Calculated properties

formula  case  functional  remark  ¹¹⁵In quadrupole coupling C_Q (eQV_zz/h) [MHz]  quadrupolar asymmetry parameter ηQ
amorphous In-Ga-Zn oxide (In:Ga:Zn = 10:1:1)  In atom (bonded to 6 O; 3.64 Å from the defect) at an O vacancy with one H 2.5 Å away (charge -1; as H on metal; the missing O was bonded to 2 In and 1 Ga; the metals nearest to the vacant site are In at 1.4 Å, Ga at 1.6 Å, In at 2.2 Å, In at 3.2 Å and In at 3.5 Å)  r2SCAN meta-GGA  such values missed their lab check, which had only other elements; a learned potential made the glass; metals trap two of the electrons, and in HSE06 such forms are almost never as stable as charge +1  -200  0.32
a-InGaZnO (In:Ga:Zn = 2:3:1)  In atom (neighbours O at 2.00, 2.04, 2.08 and 2.12 Å; nearest metal Zn at 2.93 Å; 2.39 Å from the defect) at an O vacancy (charge +2; the missing O was bonded to 3 In and 1 Ga; nearest metals In at 2.4 Å, In at 2.4 Å, In at 2.5 Å, Ga at 2.6 Å and Ga at 2.6 Å)  HSE06 on r2SCAN geometries  such values missed their lab check, which had only other elements; a learned potential made the glass; includes a lasting rearrangement of the glass  210  0.54